DFT results

With HSE06 + SOC, we obtain for electron carriers in BiGaZrO5 (space group C2/c, monoclinic) a peak thermoelectric power factor per relaxation time at 300 K of 12 ×10¹⁰ W/(m K² s), a peak thermoelectric power factor per relaxation time at 600 K of 27 ×10¹⁰ W/(m K² s) and a peak thermoelectric power factor per relaxation time at 900 K of 36 ×10¹⁰ W/(m K² s).

Calculations on electron carriers in Sr4ZnRe2O12 (space group R-3m, rhombohedral) with r2SCAN + SOC yield a peak thermoelectric power factor per relaxation time at 300 K of 22 ×10¹⁰ W/(m K² s), a peak thermoelectric power factor per relaxation time at 600 K of 27 ×10¹⁰ W/(m K² s) and a peak thermoelectric power factor per relaxation time at 900 K of 26 ×10¹⁰ W/(m K² s).

Calculations on electron carriers in Cu2CdSiSe2S2 (space group C2, monoclinic) with HSE06 + SOC yield a maximum PF/τ at 900 K with a Seebeck coefficient of at least 100 μV/K in magnitude of 8.5 ×10¹⁰ W/(m K² s).

Calculations on holes in the valence band of TeSe2O6 (space group P2_1/c, monoclinic) with HSE06 + SOC yield a peak thermoelectric power factor per relaxation time at 300 K of 12 ×10¹⁰ W/(m K² s), a peak thermoelectric power factor per relaxation time at 600 K of 28 ×10¹⁰ W/(m K² s) and a peak thermoelectric power factor per relaxation time at 900 K of 42 ×10¹⁰ W/(m K² s).